Relaxed structures from a DFT study of atomic F adsorbed on Si-terminated Mo3Si(110) precovered with 14.8 F per nm²

They can include metastable forms and reference structures, such as a clean host or a free molecule. Learned potentials proposed many of the starting structures, and made any amorphous part.

A slab (F21Mo48Si24), relaxed in rev-vdW-DF2 with the first 32 atoms held:
93
Lattice="11.9807 0 0 -3.9936 11.2955 0 0 0 22.5" pbc="T T F"
Si 5.99 0 6
Si 9.984 1.412 6
Si 1.997 2.824 6
Si 5.99 4.236 6
Si -1.997 5.648 6
Si 1.997 7.06 6
Si 5.99 8.472 6
Si -1.997 9.884 6
Mo 0.499 0.706 6.865
Mo 3.494 0.706 6.865
Mo -0.499 3.53 6.865
Mo 8.486 3.53 6.865
Mo 4.493 6.354 6.865
Mo 7.488 6.354 6.865
Mo 0.499 9.178 6.865
Mo 3.494 9.178 6.865
Mo 7.987 0.706 7.729
Mo 5.99 2.118 7.729
Mo 3.994 3.53 7.729
Mo 1.997 4.942 7.729
Mo 0 6.354 7.729
Mo -1.997 7.766 7.729
Mo 7.987 9.178 7.729
Mo 5.99 10.589 7.729
Mo 1.498 2.118 8.594
Mo 10.483 2.118 8.594
Mo 6.489 4.942 8.594
Mo 9.485 4.942 8.594
Mo 2.496 7.766 8.594
Mo 5.491 7.766 8.594
Mo -1.498 10.589 8.594
Mo 1.498 10.589 8.594
Si 3.996 1.442 9.409
Si 7.979 2.816 9.411
Si 0.027 4.249 9.422
Si 3.979 5.638 9.426
Si 8.011 7.068 9.408
Si -0.007 8.464 9.422
Si 3.997 9.904 9.403
Si -3.964 11.292 9.466
Mo 6.516 9.232 10.279
Mo 9.461 0.659 10.387
Mo 6.53 0.789 10.361
Mo 5.46 3.49 10.389
Mo 2.534 3.587 10.405
Mo 1.462 6.302 10.408
Mo -1.409 6.432 10.422
Mo -2.553 9.126 10.408
Mo 9.986 3.567 11.045
Mo 0.019 10.62 11.034
Mo -0.055 2.107 11.123
Mo 8.031 4.946 11.053
Mo 6.007 6.342 11.125
Mo 3.994 7.763 11.106
Mo 2.005 9.231 11.109
Mo 2.001 0.768 11.175
Mo 4.46 1.911 11.962
Mo 7.556 2.28 11.969
Mo 0.402 4.749 11.991
Mo 3.593 5.139 11.989
Mo 8.318 7.588 11.986
Mo -0.318 7.97 12.009
Mo 4.438 10.389 11.958
Mo 7.429 10.613 12.039
Si -2.012 10.05 12.73
Si 5.977 8.438 12.801
Si 9.687 5.379 13.113
Si 2.47 7.544 13.232
Si 1.982 10.749 13.192
Si 10.486 1.886 13.294
Si 6.229 5.048 13.315
Si 1.916 2.039 13.35
F 5.861 1.148 13.556
F 8.835 1.902 13.712
F 6.775 3.502 13.7
F 1.44 3.623 13.705
F -0.698 5.462 13.761
F 2.555 5.912 13.761
F 9.298 6.929 13.82
F 0.848 7.535 13.782
F -1.119 9.09 13.798
F 10.615 0.314 13.894
F 3.523 2.316 13.899
F 4.671 4.661 13.864
F -3.218 10.196 13.9
F 3.562 10.773 13.92
F 9.107 4.552 14.363
F 5.818 8.331 14.409
F 1.158 10.301 14.49
F 11.028 2.677 14.573
F 6.737 5.821 14.614
F 3.102 8.183 14.555
F 1.411 1.332 14.693

A slab (F21Mo48Si24), relaxed in rev-vdW-DF2 with the first 32 atoms held:
93
Lattice="11.9807 0 0 -3.9936 11.2955 0 0 0 22.5" pbc="T T F"
Si 5.99 0 6
Si 9.984 1.412 6
Si 1.997 2.824 6
Si 5.99 4.236 6
Si -1.997 5.648 6
Si 1.997 7.06 6
Si 5.99 8.472 6
Si -1.997 9.884 6
Mo 0.499 0.706 6.865
Mo 3.494 0.706 6.865
Mo -0.499 3.53 6.865
Mo 8.486 3.53 6.865
Mo 4.493 6.354 6.865
Mo 7.488 6.354 6.865
Mo 0.499 9.178 6.865
Mo 3.494 9.178 6.865
Mo 7.987 0.706 7.729
Mo 5.99 2.118 7.729
Mo 3.994 3.53 7.729
Mo 1.997 4.942 7.729
Mo 0 6.354 7.729
Mo -1.997 7.766 7.729
Mo 7.987 9.178 7.729
Mo 5.99 10.589 7.729
Mo 1.498 2.118 8.594
Mo 10.483 2.118 8.594
Mo 6.489 4.942 8.594
Mo 9.485 4.942 8.594
Mo 2.496 7.766 8.594
Mo 5.491 7.766 8.594
Mo -1.498 10.589 8.594
Mo 1.498 10.589 8.594
Si 4 1.425 9.412
Si 7.969 2.807 9.429
Si 0.004 4.23 9.428
Si 4.003 5.61 9.424
Si 7.979 7.062 9.442
Si 0.006 8.45 9.408
Si 3.987 9.902 9.424
Si 7.961 11.29 9.406
Mo -2.532 9.138 10.261
Mo 9.414 0.647 10.411
Mo 6.54 0.756 10.412
Mo 5.416 3.437 10.409
Mo 2.507 3.581 10.401
Mo 1.44 6.267 10.377
Mo -1.484 6.415 10.378
Mo 6.529 9.218 10.384
Mo 3.963 7.748 11.018
Mo 1.979 0.708 11.11
Mo -0.063 2.097 11.092
Mo 9.972 3.576 11.12
Mo 7.953 4.942 11.051
Mo 1.982 9.139 11.146
Mo -0.016 10.592 11.076
Mo 6 6.392 11.179
Mo 4.362 1.835 12.008
Mo 7.653 2.283 12.011
Mo 0.445 4.747 12.002
Mo 3.506 5.187 11.978
Mo 8.524 7.773 12.002
Mo -0.482 7.973 11.96
Mo 4.411 10.364 11.987
Mo 7.642 10.69 11.966
Si 5.947 4.351 12.714
Si -1.968 9.929 12.795
Si 10.447 1.651 13.177
Si 2.016 7.655 13.223
Si 1.723 10.748 13.203
Si 1.801 1.986 13.307
Si 9.78 4.927 13.319
Si 5.893 7.623 13.388
F 2.231 5.976 13.608
F 5.634 1.117 13.652
F 8.811 1.522 13.704
F 1.404 3.574 13.705
F 9.455 6.556 13.651
F 5.297 9.176 13.676
F 4.615 4.54 13.801
F 10.784 0.082 13.864
F 3.387 2.211 13.912
F 6.757 3.424 13.859
F -0.62 5.116 13.908
F 0.436 7.59 13.921
F 3.305 10.733 13.851
F 7.417 8.023 13.975
F -1.811 10.052 14.403
F 10.918 2.479 14.472
F 2.813 8.152 14.52
F 0.943 10.229 14.503
F 1.239 1.244 14.603
F 9.054 4.362 14.625
F 5.329 6.899 14.697

A slab (F21Mo48Si24), relaxed in rev-vdW-DF2 with the first 32 atoms held:
93
Lattice="11.9807 0 0 -3.9936 11.2955 0 0 0 22.5" pbc="T T F"
Si 5.99 0 6
Si 9.984 1.412 6
Si 1.997 2.824 6
Si 5.99 4.236 6
Si -1.997 5.648 6
Si 1.997 7.06 6
Si 5.99 8.472 6
Si -1.997 9.884 6
Mo 0.499 0.706 6.865
Mo 3.494 0.706 6.865
Mo -0.499 3.53 6.865
Mo 8.486 3.53 6.865
Mo 4.493 6.354 6.865
Mo 7.488 6.354 6.865
Mo 0.499 9.178 6.865
Mo 3.494 9.178 6.865
Mo 7.987 0.706 7.729
Mo 5.99 2.118 7.729
Mo 3.994 3.53 7.729
Mo 1.997 4.942 7.729
Mo 0 6.354 7.729
Mo -1.997 7.766 7.729
Mo 7.987 9.178 7.729
Mo 5.99 10.589 7.729
Mo 1.498 2.118 8.594
Mo 10.483 2.118 8.594
Mo 6.489 4.942 8.594
Mo 9.485 4.942 8.594
Mo 2.496 7.766 8.594
Mo 5.491 7.766 8.594
Mo -1.498 10.589 8.594
Mo 1.498 10.589 8.594
Si 4.008 1.429 9.418
Si 7.944 2.826 9.429
Si 0.015 4.235 9.416
Si 4.01 5.607 9.426
Si 0.004 8.448 9.406
Si 3.985 9.897 9.418
Si 7.962 11.287 9.404
Si 7.976 7.048 9.46
Mo -2.534 9.129 10.263
Mo 9.411 0.626 10.397
Mo 6.54 0.752 10.416
Mo 5.436 3.446 10.419
Mo 2.521 3.582 10.407
Mo 1.449 6.267 10.377
Mo -1.476 6.408 10.383
Mo 6.531 9.212 10.388
Mo 9.981 3.5 11.024
Mo 3.969 7.748 11.018
Mo 1.984 0.709 11.107
Mo -0.067 2.086 11.098
Mo 1.986 9.122 11.13
Mo -0.01 10.587 11.08
Mo 8.044 4.974 11.17
Mo 6.005 6.406 11.178
Mo 4.34 1.847 12.015
Mo 7.681 2.268 12
Mo 0.409 4.773 11.97
Mo 3.537 5.171 11.985
Mo 8.516 7.796 12.031
Mo -0.464 7.96 11.963
Mo 4.388 10.388 11.98
Mo 7.645 10.693 11.965
Si 6.016 4.322 12.719
Si -1.955 9.945 12.786
Si 10.451 1.639 13.191
Si 2.031 7.607 13.208
Si 1.598 10.74 13.228
Si 1.73 2.077 13.281
Si 9.393 5.239 13.337
Si 5.843 7.682 13.367
F 2.301 5.948 13.629
F 5.417 1.07 13.745
F 8.806 1.454 13.68
F 1.24 3.633 13.729
F -0.93 5.081 13.693
F 5.2 9.218 13.686
F 6.735 3.268 13.841
F 4.708 4.573 13.808
F 3.197 10.774 13.81
F 10.821 0.089 13.885
F 3.304 2.389 13.862
F 9.444 6.838 13.877
F 0.448 7.487 13.905
F 7.349 8.177 13.941
F -1.834 10.068 14.396
F 10.822 2.523 14.475
F 2.797 8.155 14.504
F 0.893 10.113 14.522
F 1.226 1.29 14.576
F 8.823 4.571 14.673
F 5.336 6.942 14.69

A slab (F21Mo48Si24), relaxed in rev-vdW-DF2 with the first 32 atoms held:
93
Lattice="11.9807 0 0 -3.9936 11.2955 0 0 0 22.5" pbc="T T F"
Si 5.99 0 6
Si 9.984 1.412 6
Si 1.997 2.824 6
Si 5.99 4.236 6
Si -1.997 5.648 6
Si 1.997 7.06 6
Si 5.99 8.472 6
Si -1.997 9.884 6
Mo 0.499 0.706 6.865
Mo 3.494 0.706 6.865
Mo -0.499 3.53 6.865
Mo 8.486 3.53 6.865
Mo 4.493 6.354 6.865
Mo 7.488 6.354 6.865
Mo 0.499 9.178 6.865
Mo 3.494 9.178 6.865
Mo 7.987 0.706 7.729
Mo 5.99 2.118 7.729
Mo 3.994 3.53 7.729
Mo 1.997 4.942 7.729
Mo 0 6.354 7.729
Mo -1.997 7.766 7.729
Mo 7.987 9.178 7.729
Mo 5.99 10.589 7.729
Mo 1.498 2.118 8.594
Mo 10.483 2.118 8.594
Mo 6.489 4.942 8.594
Mo 9.485 4.942 8.594
Mo 2.496 7.766 8.594
Mo 5.491 7.766 8.594
Mo -1.498 10.589 8.594
Mo 1.498 10.589 8.594
Si 4.003 1.421 9.418
Si 7.981 2.795 9.422
Si 0.002 4.239 9.422
Si 3.987 5.621 9.411
Si 0.001 8.453 9.404
Si 4.003 9.893 9.428
Si 7.963 11.291 9.407
Si 7.962 7.073 9.454
Mo -2.52 9.131 10.274
Mo 9.4 0.646 10.428
Mo 6.526 0.754 10.402
Mo 5.439 3.461 10.396
Mo 2.518 3.571 10.392
Mo 1.452 6.267 10.374
Mo -1.473 6.41 10.379
Mo 6.544 9.239 10.401
Mo 7.965 4.925 11.036
Mo 3.977 7.737 11.042
Mo 1.98 0.719 11.12
Mo -0.043 2.118 11.056
Mo 9.973 3.565 11.126
Mo 1.989 9.133 11.119
Mo -0.005 10.595 11.099
Mo 5.984 6.283 11.175
Mo 4.404 1.908 11.98
Mo 7.569 2.304 11.993
Mo 0.447 4.756 11.998
Mo 3.525 5.153 11.963
Mo 8.563 7.728 12.012
Mo -0.456 7.971 11.958
Mo 4.324 10.385 12.015
Mo 7.656 10.766 11.986
Si 6.045 8.312 12.721
Si -1.985 9.914 12.8
Si 10.312 1.676 13.115
Si 2.024 7.632 13.205
Si 1.591 10.812 13.204
Si 1.804 1.977 13.319
Si 9.769 4.934 13.312
Si 6.067 5.036 13.364
F 2.157 5.941 13.571
F 5.561 1.177 13.693
F 1.323 3.545 13.696
F 6.609 3.476 13.711
F 9.401 6.547 13.693
F 10.686 0.115 13.824
F 8.716 1.597 13.756
F 5.162 9.247 13.806
F 3.199 10.793 13.81
F 3.375 2.308 13.886
F 4.472 4.715 13.903
F -0.64 5.149 13.901
F 0.444 7.618 13.921
F 7.264 8.111 13.881
F 10.916 2.474 14.38
F -1.822 10.014 14.409
F 2.844 8.088 14.504
F 0.897 10.247 14.532
F 1.268 1.225 14.619
F 9.044 4.311 14.593
F 6.577 5.743 14.702

A slab (F21Mo48Si24), relaxed in rev-vdW-DF2 with the first 32 atoms held:
93
Lattice="11.9807 0 0 -3.9936 11.2955 0 0 0 22.5" pbc="T T F"
Si 5.99 0 6
Si 9.984 1.412 6
Si 1.997 2.824 6
Si 5.99 4.236 6
Si -1.997 5.648 6
Si 1.997 7.06 6
Si 5.99 8.472 6
Si -1.997 9.884 6
Mo 0.499 0.706 6.865
Mo 3.494 0.706 6.865
Mo -0.499 3.53 6.865
Mo 8.486 3.53 6.865
Mo 4.493 6.354 6.865
Mo 7.488 6.354 6.865
Mo 0.499 9.178 6.865
Mo 3.494 9.178 6.865
Mo 7.987 0.706 7.729
Mo 5.99 2.118 7.729
Mo 3.994 3.53 7.729
Mo 1.997 4.942 7.729
Mo 0 6.354 7.729
Mo -1.997 7.766 7.729
Mo 7.987 9.178 7.729
Mo 5.99 10.589 7.729
Mo 1.498 2.118 8.594
Mo 10.483 2.118 8.594
Mo 6.489 4.942 8.594
Mo 9.485 4.942 8.594
Mo 2.496 7.766 8.594
Mo 5.491 7.766 8.594
Mo -1.498 10.589 8.594
Mo 1.498 10.589 8.594
Si 4.003 1.421 9.419
Si 7.981 2.795 9.421
Si 0.002 4.239 9.422
Si 3.987 5.621 9.411
Si 0 8.453 9.403
Si 4.003 9.893 9.428
Si 7.963 11.291 9.407
Si 7.963 7.073 9.454
Mo -2.52 9.13 10.274
Mo 9.4 0.645 10.428
Mo 6.526 0.755 10.403
Mo 5.439 3.461 10.396
Mo 2.518 3.571 10.392
Mo 1.453 6.267 10.374
Mo -1.473 6.41 10.379
Mo 6.544 9.238 10.401
Mo 7.965 4.925 11.036
Mo 3.977 7.737 11.042
Mo 1.98 0.719 11.122
Mo -0.044 2.118 11.056
Mo 9.974 3.564 11.125
Mo 1.988 9.132 11.118
Mo -0.004 10.596 11.099
Mo 5.985 6.284 11.175
Mo 4.404 1.91 11.981
Mo 7.571 2.307 11.992
Mo 0.446 4.756 11.998
Mo 3.525 5.153 11.963
Mo 8.562 7.725 12.011
Mo -0.454 7.97 11.958
Mo 4.323 10.384 12.014
Mo 7.656 10.766 11.986
Si 6.047 8.311 12.722
Si -1.984 9.913 12.799
Si 10.308 1.671 13.112
Si 2.025 7.628 13.203
Si 1.588 10.812 13.206
Si 1.804 1.976 13.322
Si 9.767 4.932 13.312
Si 6.067 5.035 13.364
F 2.155 5.937 13.571
F 5.557 1.175 13.697
F 1.319 3.543 13.695
F 6.607 3.475 13.711
F 9.398 6.545 13.694
F 10.683 0.111 13.823
F 8.714 1.594 13.756
F 5.16 9.245 13.805
F 3.195 10.79 13.81
F 3.374 2.311 13.888
F 4.472 4.716 13.904
F -0.642 5.147 13.9
F 0.444 7.614 13.92
F 7.264 8.114 13.883
F 10.916 2.47 14.374
F -1.826 10.012 14.408
F 2.844 8.084 14.503
F 0.896 10.242 14.532
F 1.269 1.226 14.623
F 9.044 4.306 14.591
F 6.578 5.742 14.702

A slab (F20Mo48Si24), relaxed in rev-vdW-DF2 with the first 32 atoms held:
92
Lattice="11.9807 0 0 -3.9936 11.2955 0 0 0 22.5" pbc="T T F"
Si 5.99 0 6
Si 9.984 1.412 6
Si 1.997 2.824 6
Si 5.99 4.236 6
Si -1.997 5.648 6
Si 1.997 7.06 6
Si 5.99 8.472 6
Si -1.997 9.884 6
Mo 0.499 0.706 6.865
Mo 3.494 0.706 6.865
Mo -0.499 3.53 6.865
Mo 8.486 3.53 6.865
Mo 4.493 6.354 6.865
Mo 7.488 6.354 6.865
Mo 0.499 9.178 6.865
Mo 3.494 9.178 6.865
Mo 7.987 0.706 7.729
Mo 5.99 2.118 7.729
Mo 3.994 3.53 7.729
Mo 1.997 4.942 7.729
Mo 0 6.354 7.729
Mo -1.997 7.766 7.729
Mo 7.987 9.178 7.729
Mo 5.99 10.589 7.729
Mo 1.498 2.118 8.594
Mo 10.483 2.118 8.594
Mo 6.489 4.942 8.594
Mo 9.485 4.942 8.594
Mo 2.496 7.766 8.594
Mo 5.491 7.766 8.594
Mo -1.498 10.589 8.594
Mo 1.498 10.589 8.594
Si 4.002 1.425 9.421
Si 7.952 2.805 9.413
Si 0.022 4.232 9.417
Si 4.005 5.609 9.425
Si 7.978 7.066 9.436
Si 0.019 8.457 9.437
Si 3.989 9.901 9.424
Si 7.964 11.293 9.414
Mo -1.469 6.408 10.349
Mo -2.528 9.136 10.261
Mo 9.42 0.645 10.404
Mo 6.542 0.761 10.416
Mo 5.423 3.443 10.421
Mo 2.515 3.59 10.409
Mo 1.441 6.278 10.393
Mo 6.525 9.231 10.388
Mo 9.972 3.559 11.044
Mo 3.969 7.746 11.012
Mo 1.974 0.703 11.116
Mo -0.064 2.103 11.101
Mo 7.997 4.95 11.056
Mo -0.02 10.583 11.092
Mo 6.013 6.415 11.172
Mo 2.002 9.171 11.163
Mo 4.354 1.832 12.013
Mo 7.667 2.315 11.996
Mo 0.364 4.771 11.99
Mo 3.512 5.2 11.985
Mo 8.577 7.725 12.008
Mo -0.528 7.92 11.994
Mo 4.449 10.37 11.987
Mo 7.609 10.704 11.983
Si 5.966 4.39 12.715
Si -1.99 9.898 12.821
Si 9.734 5.593 12.951
Si 10.474 1.797 13.227
Si 1.78 10.78 13.207
Si 1.773 2.074 13.278
Si 2.094 7.728 13.254
Si 5.993 7.623 13.378
F 5.667 1.159 13.646
F 2.342 6.061 13.637
F 5.512 9.231 13.65
F 8.825 1.635 13.698
F 1.378 3.673 13.692
F 6.845 3.5 13.841
F 4.656 4.551 13.814
F -0.703 5.406 13.762
F 10.815 0.248 13.897
F 3.362 2.274 13.895
F 0.53 7.662 13.924
F 3.373 10.784 13.855
F 7.531 7.854 14.025
F 8.945 5.277 14.334
F -1.815 10.12 14.415
F 10.846 2.72 14.483
F 2.896 8.249 14.539
F 0.998 10.283 14.514
F 1.196 1.354 14.583
F 5.314 6.959 14.664
